Simulation summary

Crystal; Symmetry; System; Method; Result
ZnBe₃Te₄; I4̄2m; temperature: 300; Boltzmann equation in r2SCAN; "average lattice thermal conductivity at 300 K from the Boltzmann transport equation with r2SCAN 21.53 W m⁻¹ K⁻¹; lowest principal lattice thermal conductivity at 300 K from the phonon Boltzmann equation with r2SCAN force constants 20.14 W m⁻¹ K⁻¹; anisotropy factor κ_lat(max)/κ_lat(min) at T = 300 K from the BTE with the r2SCAN meta-GGA 1.10; average frequency-normalised phonon broadening at 300 K at the r2SCAN level 0.4 %; relative coherence contribution to the lattice thermal conductivity at 300 K (BTE, r2SCAN) 0.35 %"
Zn4Te3S; R3m; -; Boltzmann equation in r2SCAN; "relative coherence contribution to the lattice thermal conductivity at 300 K (BTE, r2SCAN) 3.00 %; anisotropy factor κ_lat(max)/κ_lat(min) at T = 300 K from the BTE with the r2SCAN meta-GGA 1.00; lowest principal lattice thermal conductivity at 300 K from the phonon Boltzmann equation with r2SCAN force constants 6.50 W m⁻¹ K⁻¹; mean relative phonon linewidth at 300 K (BTE, r2SCAN) 3.10 %; r2SCAN direction-averaged lattice thermal conductivity κL at 300 K 6.5 W m⁻¹ K⁻¹"